First-principles data

According to HSE06, intermetallic Ru6Co6Cu3Ni (Fmm2) (remark: doubtful: it includes the strain energy of another functional's geometry) has a ΔH_mix relative to Ru3Co3Cu2 (Pmm2) and Ru3Co3Ni2 (Pmm2) of 6.725 meV atom⁻¹.